DFT results

| Compound | Space group | Case | Theory | Remark | Result |
|---|---|---|---|---|---|
| La3NiAlS7 | P63, #173 | substitutional As impurity at the S site (site 3 of 3), substituted fraction x = 1/28 | DFT (r2SCAN) | not the ground state | theoretical widest gap in the density of states around E_F 0.681 eV; theoretical energy of the lowest unoccupied state relative to the highest occupied state 0.681 eV |
| GaAl5 | P-6m2, #187 | (11-20) facet, film 4.3 angstroms in thickness | optB88-vdW | doubtful: it includes the strain energy of another functional's geometry | surface energy σ 0.9 J m-2 |
| LaYAsSb | R3m, #160 | neutral As on the Sb site, 28-atom cell, chemical potentials of the pure elements | DFT (r2SCAN) | - | formation energy E_f -0.6 eV |
| RbNa2AuO2 | Pnnm, #58 | - | DFT (PBEsol) | - | theoretical widest gap in the density of states around E_F 2.135 eV; theoretical energy of the lowest unoccupied state relative to the highest occupied state 2.135 eV |
| CrAl4 | I4/m, #87 | (101) facet, film 12.1 angstroms in thickness | SevenNet-l3i5 (machine-learned potential) | - | surface energy σ 1.3 J m-2 |
| Sr2Pt2Al3 | C2/m, #12 | (100) facet, film 14.6 angstroms in thickness | DFT (r2SCAN) | - | DOS near E_F (about ±0.2 eV) 0.488 states/eV per atom |
| Sr3SSe2 | Immm, #71 | (010) facet, film 6.1 angstroms in thickness | BLYP | - | electron affinity χ 1.7 eV |
| InAl4Te7 | Pmn21, #31 | substitutional Pb impurity at the Al site (site 2 of 2), substituted fraction x = 1/16 | DFT (PBEsol) | - | substitution energy E_sub 0.4 eV |
| Co2Pt | C2/m, #12 | - | DFT (r2SCAN) | - | net magnetic moment μ 1.4 μB per atom |
| V5Ru2 | C2/m, #12 | (100) facet, film 9.3 angstroms in thickness | DFT (LDA) | - | DOS near E_F (about ±0.2 eV) 1.109 states/eV per atom |
| BiSb3S2Se4 | Pm, #6 | - | PET-OMat-S+D3(BJ) (machine-learned potential) | - | bulk modulus 35 GPa |
| Sc2Ni5Cu5 | Pmmm, #47 | substitutional Ti impurity at the Sc site (next to 10 Cu and 8 Ni), substituted fraction x = 1/4 | DFT (PBEsol) | - | DOS near E_F (about ±0.4 eV) 0.825 states/eV per atom |
| Pb4SnS4Se | C2/m, #12 | neutral vacant Pb site (next to 6 S), 30-atom cell, chemical potentials of the pure elements | MACE-MPA-0 (machine-learned potential) | - | formation energy E_f 1.3 eV |
| TiAg2Al9 | P4/mmm, #123 | substitutional Zn impurity at the Ag site, substituted fraction x = 1/8 | hybrid DFT (HSE06) | - | substitution energy E_sub -0.3 eV |
| Sr2MgPt2Sn3 | Cm, #8 | (010) facet, film 4.4 angstroms in thickness | hybrid DFT (HSE06) | - | DOS near E_F (about ±0.2 eV) 0.447 states/eV per atom |
| SrSn2Se3 | - | film, in (010) orientation,, thickness: approx. 11 Å, indexing: ordered cell, substitution: S for outermost Se | DFT (PBEsol) | - | electron affinity χ 3.4 eV |
| ordered Sr0.5Ca0.5Te2 | P4/nbm, #125 | (100) facet, film 3.4 angstroms in thickness | N12 | - | surface energy σ 0.4 J m-2 |
| Ba2Sr6Au | Fm-3m | (111) surface, 7.0 Å film | DFT (r2SCAN) | - | work function Φ 2.6 eV |
| Zr3S2Se4 | - | neutral vacant Zr site (next to 4 S and 2 Se) in a sheet, calculated in a cell of 27 atoms | HISS | doubtful | electron affinity χ 4.5 eV |
| Nb3Ag2 | I4/mmm | (110) surface, 7.1 Å film | DFT (PBEsol) | - | surface energy σ 1.9 J m-2 |
| ordered W0.5Mo0.5Se2 | R3m, #160 | neutral Mo on the Se site (site 4 of 4), calculated in a cell of 24 atoms | r2SCAN+rVV10 | - | theoretical energy of the lowest unoccupied state relative to the highest occupied state 0.153 eV |
| Ta2BP | P63/mmc, #194 | neutral native P interstitial, calculated in a cell of 32 atoms | DFT (LDA) | - | DOS near E_F (about ±0.4 eV) 0.294 states/eV per atom |
| Ta5Si3 | Fmmm | Ag substituting for Ta (11-fold site), 1 in 20 | PET-OMat-S (machine-learned potential) | - | substitution energy E_sub 2.5 eV |
| ScPtIn2 | Cmcm, #63 | - | hybrid DFT (HSE06) | - | DOS near E_F (about ±0.2 eV) 0.343 states/eV per atom |
| MnCr2TaO8 | Cmmm, #65 | (010) facet, film 9.6 angstroms in thickness | DFT (PBEsol) | not the ground state | net magnetic moment μ 0.7 μB per atom |
| TiSi2C3 | Cm, #8 | neutral native C interstitial, 48-atom cell, chemical potentials of the pure elements | DFT (r2SCAN) | - | formation energy E_f 1.9 eV |
| Ag8Cu | - | (001) film, about 11 Å thick ({311} on the underlying cubic axes) | AM05 | - | DOS near E_F (about ±0.2 eV) 0.282 states/eV per atom |
| Y2PtTe | - | (11-20) film, about 10 Å thick (on the ordered crystal's own axes), with Pd for the outermost Pt | HSEsol+SOC | - | theoretical bandgap 0.0 eV |
| PdZnF4 | I-4, #82 | substitutional Cl impurity at the F site, substituted fraction x = 1/16 | DD-r2SCANH+SOC | - | theoretical widest gap in the density of states around E_F 6.542 eV; theoretical energy of the lowest unoccupied state relative to the highest occupied state 6.542 eV |
| Pd2Au8Al | C2/m | (100) surface, 20.7 Å film | hybrid DFT (HSE06) | - | work function Φ 4.8 eV |
| Zr4SnPN2 | P-6m2, #187 | neutral vacant Sn site, 32-atom cell, chemical potentials of the pure elements | DFT (PBEsol) | - | formation energy E_f 2.4 eV |
| Rh3Ni4 | - | film, in (001) orientation,, ~12 Å thick ({100} of the parent cubic lattice), outermost Rh replaced by Ru | DFT (PBEsol) | - | spin polarisation of the electronic states near the Fermi level -22.44 % |